Computed values

DFT (PBE) run on VTi3Si8 in Pmm2 (remark: doubtful: it includes the strain energy of another functional's geometry) finished: E_f = -0.5 eV per atom
Stillinger-Weber (force field) run on Zn6S3SeTe2 in #156, ε_biax = +1.6% in the (0001) plane finished: elastic strain energy = 7.037 meV/atom, half-trace of the in-plane stress tensor (compression negative) = 2.903 GPa
DFT (PBEsol) run on VNiSi in #216, ε_biax = +3% in the (111) plane finished: magnetic moment per atom = 0.3 μB per atom
DFT-LDA run on Re3P in #121 finished: density of electronic states g(E) within roughly 0.4 eV on either side of the Fermi level = 0.609 states/eV per atom
DFT (r2SCAN) run on LiBi in P4/mmm, at 1 GPa (remark: doubtful; without LO-TO splitting) finished: highest-frequency Γ mode without LO–TO splitting = 262 cm-1
DFT (PBE) run on Hf9Ru4Ni in #194 finished: a-axis length = 8.400 Å, lattice parameter c = 8.642 Å
DFT (PBEsol) run on Ni5AuZn6 in #47, +0.5% [100] uniaxial strain finished: maximum distance from Zn to its first-shell neighbors = 2.874 Å, mean ε_trans = -0.193 %
PBE+D3(BJ) run on In3GaS4 in P3m1 finished: C13 = 12.58 GPa, C33 = 36.70 GPa, C44 = 11.34 GPa, Voigt-Reuss-Hill Poisson ratio ν_VRH = 0.254